Within r2SCAN, Rb2PtNpO6 (I4/mmm) is found to have a magnetization of 0.069 T and a spin polarization of the density of states at the Fermi level of -86 %.
La2CuRuO6 (C2/m) was studied in r2SCAN, where its ΔHf equals -2.39 eV atom⁻¹.